Crystal & Space group & System & Theory & Remark & Result \\
\hline
SrPd$_5$ intermetallic & No. 216 & - & WC & - & density of states within about 0.2 eV of the Fermi level 0.742 states/eV per atom \\
Zr2WMo & P4mm & - & GGA-PBEsol & - & density of states within about 0.2 eV of the Fermi level 0.988 states/eV per atom; mean Fermi velocity 3.791 10⁵ m/s \\
MoW$_2$Al$_6$ intermetallic & No. 21 & at 6 GPa & r²SCAN & - & lattice constant a 4.753 Å; lattice constant b 8.283 Å; lattice constant c 6.708 Å; density 7.867 g/cm³; mean distance to the nearest neighbour 2.613 Å; mean distance from the Mo site to its 10 nearest neighbours 2.694 Å \\
strontium niobium sulfide SrNbS$_3$ & No. 221 & - & HSE & - & density of states within about 0.2 eV of the Fermi level 0.230 states/eV per atom \\
strontium bismuth tantalum oxide Sr$_2$BiTaO$_6$ & No. 225 & - & r²SCAN & - & volume 15.4 Å³/atom \\
BSe (boron monoselenide) & No. 166 & at 3 GPa & rev-vdW-DF2 & - & computed band gap 1.40 eV \\
RbCdCO$_3$H & No. 187 & - & r²SCAN & doubtful & hole mass (harmonic mean over directions) 3.895 m_e \\
ordered Si$_{0.5}$Sn$_{0.5}$ & No. 186 & - & MACE-MPA-0 (machine-learned potential) & - & bulk modulus 66 GPa \\
BaF2 & P4/nmm & -1.5% uniaxial strain along [110], other dimensions held & HSE & - & mean distance to the nearest neighbour 2.602 Å; shortest distance from Ba to its first shell of neighbours 2.587 Å; longest distance from Ba to its first shell of neighbours 2.984 Å \\
Rh$_4$Pt intermetallic & No. 166 & - & rMS-RPBEl & - & density of states within about 0.2 eV of the Fermi level 1.280 states/eV per atom \\
cobalt nickel silicide CoNi$_2$Si$_6$ & No. 139 & - & MACE-MPA-0 (machine-learned potential) & - & formation energy -0.42 eV/atom \\
tantalum tungsten selenide TaW$_3$Se$_8$ & No. 187 & +2% uniaxial strain along [11-20] & HSE06+D3(BJ) & - & computed band gap 0.00 eV \\
CaPt3Si2 & P6/mmm & on the lattice of CaNi3Si2 & r²SCAN+rVV10 & - & density of states within about 0.2 eV of the Fermi level 0.309 states/eV per atom \\
manganese iron germanide MnFe$_6$Ge$_6$ & No. 71 & - & r²SCAN & - & lattice constant a 5.018 Å; lattice constant b 8.099 Å; lattice constant c 8.700 Å; density 7.757 g/cm³; mean distance to the nearest neighbour 2.515 Å \\
PtTa$_2$S$_2$Se$_4$ & No. 156 & - & HSE06+D3(BJ) & doubtful: it includes the strain energy of another functional's geometry & formation energy -0.53 eV/atom \\
Ru$_2$Co$_4$Ag intermetallic & No. 160 & - & PBEsol+DMFT & - & largest lasting moment of a d shell in the paramagnet 1.017 μB; largest instantaneous moment of a d shell 1.691 μB; mass enhancement of the quasiparticles 2.121 \\
ZrSe$_3$ (zirconium triselenide) & No. 11 & +3% biaxial strain in the (001) plane & LAK & - & median energy of the optical transitions 4.634 eV \\
copper chromium selenide Cu$_2$CrSe$_4$ & No. 39 & - & HSE & - & largest spin moment on one atom 2.517 μB \\
iron silicide Fe$_5$Si & No. 189 & +0.5% biaxial strain in the (0001) plane & PBEsol+DMFT & - & largest lasting moment of a d shell in the paramagnet 0.784 μB; largest instantaneous moment of a d shell 1.925 μB; mass enhancement of the quasiparticles 2.046 \\
LuAsO3 & R3m & - & r²SCAN+D3(BJ) & - & volume 16.3 Å³/atom \\
Cd5MgSSe5 & P3m1 & - & GLLB-SC & - & computed band gap 1.76 eV \\
MgCu$_3$ intermetallic & No. 59 & - & r²SCAN & doubtful & refractive index at 589 nm 0.936 \\
In$_5$Sn$_3$ intermetallic & No. 123 & - & optB88-vdW & - & formation energy 0.04 eV/atom \\
Cu$_3$AsS$_4$ & No. 215 & +3% uniaxial strain along [001], other dimensions held & MACE-MPA-0 (machine-learned potential) & - & energy relative to the unstrained cell 4.147 meV/atom; uniaxial stress, positive in tension 2.341 GPa \\